We ran rev-vdW-DF2 on Cu4Sb4Se3STe4 (Pm, #6) and found that its mixing enthalpy with respect to R-3m CuSbSeTe and R-3m CuSbSTe is 0.297 meV per atom.